Simulation summary

BaHf₂O₆Sr (R3), at 5 GPa; r²SCAN; volume 14.8 Å³ per atom